Computed values

Compound & Space group & System & Functional & Remark & Result \\
\hline
amorphous InGaZnO4 & - & Zn atom (bonded to 4 O; to 5 O without the defect; 3.78 Å from the defect) at an O vacancy holding two H (charge +2; as one H on metal and a hydroxyl; the missing O was bonded to 2 In, 1 Ga and 1 Zn; nearest metals In at 2.0 Å, Zn at 2.1 Å, Ga at 2.3 Å, In at 2.8 Å and Zn at 3.2 Å) & HSE06 on r2SCAN geometries & such values missed their lab check; a learned potential made the glass & zinc-67 quadrupolar coupling C_Q -24.2 MHz \\
conversion of adsorbed CHCH(O)CHC and adsorbed oxygen into adsorbed CCHCH(C)O and adsorbed OH on Ru(0001) & - & - & rev-vdW-DF2 & - & transition-state C–H bond length for the bond being broken 1.51 angstrom; TS H···O distance (bond formation) 1.29 angstrom; magnitude of the imaginary vibrational wavenumber at the saddle point, slab kept rigid 1647 cm⁻¹; net QTAIM charge on the adsorbate in the transition state -1.98 e; ZPE difference between transition state and initial state -0.15 eV \\
reaction TiBr4(g) + Si2H6(g) → Ti(SiH3)Br3(g) + SiH3Br(g) & - & - & transition-state theory with Eckart tunneling on ωB97M-V//ωB97X-D3(BJ) & not checked against measurements & log₁₀ reaction probability per collision (100 °C, high-pressure limit) -27.6; log₁₀ reaction probability per collision (200 °C, high-pressure limit) -22.8; log₁₀ reaction probability per collision (300 °C, high-pressure limit) -19.7; log₁₀ reaction probability per collision (400 °C, high-pressure limit) -17.4 \\
dissociation step Al(CH3CH(CH2)CH3)2Cl(ad) → Al(CH3CH(CH2)CH3)2(ad) + Cl(ad) on the Al/Ir-terminated IrAl(110) slab & - & - & r2SCAN+rVV10//rev-vdW-DF2 & the same calculation in rev-vdW-DF2 missed its lab check; an adsorbate has partly split; the saddle has no imaginary mode on a rigid slab; the saddle is mainly another motion than the bond's breaking; the top lies below the separated reactants or products & intrinsic activation energy of the surface step, from the adsorbed reactant 0.12 eV \\
TaSi2 & P6222 & interstitial P & RPBE & not checked against measurements & formation energy above that of the most favorable P site, at the Ta-rich extreme where the formation energy of a native defect falls to zero 4.98 eV; formation energy above that of the most favorable P site, at the Si-rich extreme where the formation energy of a native defect falls to zero 3.10 eV; formation energy above that of the most favorable P site, for chemical potentials at the middle of their allowed range 4.04 eV \\
gaseous MoF3⁻ & - & quintet, anion of: molybdenum trifluoride & ωB97X-D3(BJ) & a ground state's spin is unsure & ω_harm (mode 1 of 6, numbered by increasing wavenumber) 87 cm⁻¹; ω_harm (mode 2 of 6, numbered by increasing wavenumber) 130 cm⁻¹; ω_harm (mode 3 of 6, numbered by increasing wavenumber) 212 cm⁻¹; ω_harm (mode 4 of 6, numbered by increasing wavenumber) 482 cm⁻¹; ω_harm (mode 5 of 6, numbered by increasing wavenumber) 486 cm⁻¹; ω_harm (mode 6 of 6, numbered by increasing wavenumber) 552 cm⁻¹ \\
Pca2₁ HfO2 with 6.25% Ce on the cation sites & - & (001)-oriented film, ε = -1% (biaxial), one Hf30Ce2O64 special quasirandom structure, monodomain, x1 along the long cell axis, x3 along P referenced to fluorite & r2SCAN+rVV10 & not checked against measurements & stiffness coefficient C44 98 GPa; stiffness coefficient C55 99 GPa; stiffness coefficient C66 143 GPa \\
amorphous In-Ga-Zn oxide (In:Ga:Zn = 1:1:2) & - & O atom (bonded to 2 In, 1 Ga and 2 Zn; 3.29 Å from the defect) at an O vacancy holding one H (charge -1; as H on metal; the missing O was bonded to 2 Ga and 1 Zn; nearest metals In at 1.8 Å, Zn at 2.1 Å, Ga at 2.7 Å, In at 3.0 Å and Ga at 3.1 Å) & r2SCAN & such values missed their lab check; a learned potential made the glass; it may ionize in a larger cell; metals trap two of the electrons, and in HSE06 such forms are almost never as stable as charge +1 & nuclear quadrupole coupling constant C_Q of ¹⁷O -1.42 MHz; quadrupole asymmetry parameter η 0.88 \\
gaseous Rh(OMe) & - & name: methoxorhodium & binary-encounter-Bethe (BEB) theory on Hartree-Fock orbitals with an ωB97M-V threshold & not checked against measurements; Hartree-Fock's electronic state may differ from DFT's & total ionization cross section at an incident electron energy of 8 eV 0.00213 Å²; total ionization cross section at an incident electron energy of 10 eV 0.205 Å²; total ionization cross section at an incident electron energy of 12 eV 0.813 Å²; total ionization cross section at an incident electron energy of 15 eV 2.05 Å²; total ionization cross section at an incident electron energy of 20 eV 4.32 Å²; total ionization cross section at an incident electron energy of 30 eV 7.41 Å² \\
loss of one H atom from adsorbed CH3NHC to the Ni(111) surface, leaving CH2NHC* and H* & - & - & rev-vdW-DF2 & this method missed its lab check & intrinsic activation energy of the surface step, from the adsorbed reactant 1.25 eV \\
transfer of one hydrogen atom from adsorbed Mo(NH)(PF3)3 to the Mo/N-terminated β-Mo2N(001) surface to leave adsorbed MoN(PF3)3 & - & - & harmonic transition-state theory on rev-vdW-DF2 & this method missed its lab check on barriers & log10(k_f/s⁻¹) at 200 °C 2.8; log10(k_f/s⁻¹) at 300 °C 4.7; log10(k_f/s⁻¹) at 400 °C 6.1 \\
S impurity in a Σ3 [1-10](112) symmetric tilt boundary of FCC Ir & - & replacing Ir, 2.76 solute atoms per nm² & r2SCAN & - & smallest distance between an sulfur atom and any iridium atom 2.30 angstrom; Bader charge q_B of the S impurity -0.16 e; grain boundary expansion relative to the clean boundary, measured along the boundary normal 0.06 angstrom \\